First-principles data

With r2SCAN, we obtain for CaH(NH2) (space group Pnma, No. 62) a cell volume per atom of 12.0 Å³ per atom.
With r2SCAN, we obtain for Sr5Ca3Si4 (space group Pm) a density ρ of 2.99 g/cm3, a formation energy ΔEcp relative to the most competing phases of 4 meV/atom and a cohesive energy per atom of 3.35 eV atom⁻¹.